{"compound": "Si–Si bond cleavage in SiH(OH)₂-SiH₃ (a cluster model of silicon) via acid hydrolysis with aqueous H₃O⁺", "system": "extra explicit waters: 3, etchant: 1 M, mechanism: associative, path: alternative to the lowest found", "method": "PBE0-D3(BJ)/SMD//B3LYP-D4", "remark": "this method missed its lab check; probably too high, as the hydronium must stay beside the bond", "ΔG‡ at 25 °C (maximum rise in G from the reactants or any prior minimum) [kJ/mol]": 147.7}
{"compound": "reaction SiF₃-OHf(OH)₃ + HF + H₃O⁺ (aqueous Si–O cleavage, Hf silicate cluster model)", "system": "extra explicit H2O: 3, etchant: 1 mol/L, preassociated, mechanism: associative, path: alternative to lowest found", "method": "LC-ωPBE-D3(BJ)/SMD//B3LYP-D4", "remark": "this method missed its lab check; the metal has fewer neighbors than in many solids, so may react far more easily than its film; the metal may hold too few waters; forms with a further bridge, which can be much lower, were left out", "ΔG‡ at 25 °C (maximum rise in G from the reactants or any prior minimum) [kJ/mol]": 40.9}
{"compound": "the aqueous cleavage of the Si-O bond of SiF3-OSiH3 (a cluster model of SiO2) by F⁻", "system": "2 further explicit waters, etchant at 1 mol/L, associative path", "method": "r2SCAN-D4/SMD//B3LYP-D4", "remark": "this method missed its lab check", "ΔG‡ at 25 °C (maximum rise in G from the reactants or any prior minimum) [kJ/mol]": 36.9, "base-10 logarithm of the per-bond Eyring rate in s⁻¹ at 25 °C and an etchant concentration of 1 mol L⁻¹": 6.3}
{"compound": "cleavage of the Cd–S bond by HF in water for the Cd(OH)(H₂O)₂-SH cluster model of CdS", "system": "3 additional explicit water molecules, 1 M etchant, pathway in which the metal first binds the incoming group", "method": "ωB97M-V/C-PCM//B3LYP-D4", "remark": "this method missed its lab check; the metal has fewer neighbors than in many solids, so may react far more easily than its film; the metal may hold too few waters; ωB97M-V's barriers on metals are below measured ones", "ΔG‡ at 25 °C (maximum rise in G from the reactants or any prior minimum) [kJ/mol]": 70.1, "base-10 logarithm of the per-bond Eyring rate in s⁻¹ at 25 °C and an etchant concentration of 1 mol L⁻¹": 0.5}